Simulation summary

Crystal	Symmetry	Theory	Remark	E<sub>f</sub> [eV/atom]
Rh<sub>4</sub>LiGaGe<sub>2</sub>	No. 123	SCAN	doubtful: it includes the strain energy of another functional's geometry	-0.65
Pt5AgSe	P4/mmm	SevenNet-0 (machine-learned potential)	-	0.06